Computed values

compound & symmetry & case & method & computed Eg [eV] & experiment \\
\hline
monoclinic In2GeSiO7 & Cm & - & GW (G₀W₀@PBE) & 4.0 & - \\
orthorhombic Ga2InSb3 & Imm2 & - & GGA-PBEsol & 0.0 & - \\
rhombohedral NiCo3GeSi3 & R3 & +2% (0001) biaxial strain, out-of-plane dimension fixed & revTPSS & 0.0 & - \\
monoclinic ordered In0.5Ga0.25Al0.25N & Cm & under uniaxial strain of +2.25% in the [100] direction & BLYP & 0.8 & - \\
cubic TiCaO3 & - & under biaxial strain of +2% in the (001) plane & GW (G₀W₀@PBE) & 3.2 & unstrained TiCaO3 (Pnma): band gap = 3.6 eV (approximate) \\
rhombohedral WTiLi2F12 & R-3m & under biaxial strain of +3% in the (0001) plane & DFT-LDA & 2.7 & - \\
MgO & - & +3% (111) biaxial strain, out-of-plane dimension fixed & GW (G₀W₀@PBE) & 6.3 & unstrained MgO (rock-salt, Fm-3m): band gap = 8.0 eV (approximate value) \\
19H-SiC & - & +2.4% (0001) biaxial strain, out-of-plane dimension fixed & HSE06@PBE & 2.8 & unstrained SiC (phase not stated): band gap = 3.2 eV \\
orthorhombic Pb2Pd3Co5Ge2 & Pmm2 & under 4.5 GPa pressure & GGA-PBE & 0.0 & - \\
tetragonal Zn2GaNi & P4/mmm & under biaxial strain of +1% in the (001) plane & GGA-PBE & 0.0 & - \\
trigonal TaZrCN & P3m1 & under biaxial strain of -1% in the (0001) plane & GGA-PBEsol & 0.0 & - \\
tetragonal RuZrSr2O6 & P4/mmm & under 10 GPa pressure & r²SCAN & 0.0 & - \\
tetragonal Nb5Ge3 & I4/mcm & under biaxial strain of -4.5% in the (110) plane & GGA-PBE & 0.0 & unstrained Nb5Ge3 (I4/mcm): band gap = 0 eV (a metal, no gap) \\
orthorhombic ordered In0.5Al0.5P0.5Sb0.5 & Pmm2 & under uniaxial strain of -1.2% in the [001] direction & GW (G₀W₀@PBE) & 0.7 & - \\
orthorhombic Ti2HfBa3O9 & Amm2 & - & HSE & 4.1 & - \\
rock-salt CsBr & Fm-3m & -4.5% biaxial strain in the (001) plane & GGA-PBEsol & 4.3 & unstrained CsBr (Pm-3m): band gap = 7.5 eV (mean value) \\